Simulation summary

| crystal | symmetry | method | calculated smallest direct gap [eV] |
|---|---|---|---|
| ordered Mg0.2Cd0.8Se | I-4 | HSE | 1.94 |